DFT results

Pd8Al (C2/m), with the lattice vectors of Au8Al by WC → calculated band gap 0.00 eV
LiCuZnHfS4 (P222), +2% [010] uniaxial strain by PET-MAD-S 1.6 (machine-learned potential) → energy relative to the unstrained cell 0.901 meV/atom, uniaxial stress, positive in tension 0.718 GPa
NbRu8 (I4/mmm) by PBEsol → lattice constant a 8.103 Å, lattice constant c 3.786 Å, density 12.04 g/cm³, mean distance to the nearest neighbour 2.631 Å
Cd6S5Te (R3), +1% [1-100] uniaxial strain by PBEsol → calculated band gap 0.83 eV
Cu2TlIn5P4S4 (I-42m) by PBEsol → formation energy -0.29 eV/atom
Zr4AuCu (I422) by PBEsol → volume 19.5 Å³/atom
NaAuTe (P6_3/mmc) by LDA → shear modulus (Hill average) 15.65 GPa, Young's modulus (Hill average) 41.92 GPa, elastic constant C11 123.8 GPa, elastic constant C12 81.78 GPa, elastic constant C13 20.21 GPa, elastic constant C33 29.93 GPa
CaIrO3-type aluminium oxide, under 6 GPa by PBEsol → calculated smallest direct gap 4.745 eV; vs experiment: Al2O3 (α, R-3c) at ambient pressure: band gap 8.8 eV (300 K)
Ag2Cu2Al (Imm2), -3% [100] uniaxial strain by AM05 → density of states within about 0.2 eV of the Fermi level 0.271 states/eV per atom
TaMoAuAl5 (Pmm2) by HSE06 → density of states within about 0.2 eV of the Fermi level 0.231 states/eV per atom, shear modulus (Hill average) 95.39 GPa, Young's modulus (Hill average) 236.9 GPa, Poisson's ratio (Hill average) 0.242, longitudinal speed of sound in a polycrystal 5.867 km/s, transverse speed of sound in a polycrystal 3.422 km/s
TiVCrN3 (P3m1) by MACE-MPA-0 (machine-learned potential) → lowest optical phonon at the zone centre (negative if imaginary) 114.1 cm⁻¹
CsNaOsO4 (I-4), +1% uniaxial strain along [001] by HSE06 → calculated band gap 2.40 eV
Ta3Nb5N8 (P-6m2), P-6m2 order with 19% unlike pairs by PBEsol → volume 10.6 Å³/atom
Pd3Fe7 (C2/m), ISPIN = 1 by r2SCAN → volume 11.5 Å³/atom
WNb2Ge2Si4 (C2/m) by MS-B86bl → density of states within about 0.2 eV of the Fermi level 0.269 states/eV per atom
calcite-type ferric borate (R-3c) by PBEsol → calculated band gap 0.62 eV
Ca2Cu3AlSn4 (P-4m2) by PET-OMat-S (machine-learned potential) (remark: without LO-TO splitting) → highest zone-center phonon frequency 266 cm-1
Cr4SnS8 (F-43m), ↑↑↓↓ spin order by WC → net magnetic moment 0.00 μB/atom
ZrSn2Te6 (P-3m1) by rev-vdW-DF2 (remark: doubtful: two programs disagree under rev-vdW-DF2) → density of states within about 0.2 eV of the Fermi level 0.534 states/eV per atom
HfAg4Zn (F-43m) by PBEsol → density of states within about 0.2 eV of the Fermi level 0.283 states/eV per atom
Zn7S5SeTe (R3m), +1.5% strain along [0001], no Poisson relaxation by HSE06 → calculated smallest direct gap 1.072 eV, energy relative to the unstrained cell 1.904 meV/atom, uniaxial stress, positive in tension 1.882 GPa
Zr6GaP2 (P-62m) by SevenNet-0 (machine-learned potential) → elastic constant C44 46.53 GPa, Poisson's ratio (Hill average) 0.368, longitudinal speed of sound in a polycrystal 5.347 km/s, transverse speed of sound in a polycrystal 2.443 km/s, elastic Debye temperature 304.6 K
PtCu4In (P-6m2) by MACE-MPA-0 (machine-learned potential) → formation energy 0.01 eV/atom
LiAuBr2 (R-3m) by HSE06 → calculated band gap 3.90 eV